ThWB4 (space group Cmmm), Ta substituting for W, 1 in 4
functional: r2SCAN+rVV10
remark: doubtful: it includes the strain energy of another functional's geometry
energy of substitution: -0.8 eV

B2 TiRu (space group Pm-3m), neutral Ru vacancy (V_{Ru}), 32-atom cell
functional: r2SCAN
average outward movement of the atoms coordinating the defect site: -0.063 Å
largest displacement of a host atom: 0.063 Å